Simulation summary

Compound, Space group, Case, Theory, Average DOS within approximately ±0.2 eV of the Fermi level [states/eV per atom]
MoN, P63/mmc, "(11-20) surface, 5.7 Å film", PBE, 0.586
TaN(10-10) slab, "P6_3/mmc, hexagonal", 10.1 Å film, PBE, 0.293
Ti3CN2(100) slab, "C2/m, monoclinic", 9.0 Å film, PBEsol, 0.410
CoB(100) slab, "Pnma, orthorhombic", 5.1 Å film, rVV10, 0.804